Simulation summary

Y2Zr5O13 (space group P1, triclinic), He at an interstitial site (He_i); r2SCAN meta-GGA (remark: in a cell of 20 atoms); interstitial helium binding energy: -1.08 eV; partial atomic volume of a single added He atom: 2.7 Å3
Mg3Sc7N9 (space group Amm2, orthorhombic), He at an interstitial site (He_i); r2SCAN meta-GGA (remark: in a cell of 38 atoms); interstitial helium binding energy: -0.81 eV; partial atomic volume of a single added He atom: 1.3 Å3